| Compound | System | Functional | Remark | O 1s XPS binding energy shift (initial-state approximation) referenced to the mean of all O sites in the defect-free film [eV] | Defect-induced initial-state shift in the O 1s binding energy of the same atom [eV] |
|---|---|---|---|---|---|
| a-InGaZnO4 cooled at a rate of 270 × 10¹² K/s | O atom (bonded to 2 In and 1 Zn; 2.89 Å from the defect) at an O vacancy holding two H (charge 0; as two H on metals; the missing O was bonded to 2 In and 2 Ga; nearest metals Ga at 1.8 Å, In at 2.1 Å, Ga at 2.4 Å, In at 2.5 Å and In at 3.6 Å) | DFT-r2SCAN | not checked against measurements; a learned potential made the glass; with the core hole its sign may differ | -0.65 | -0.14 |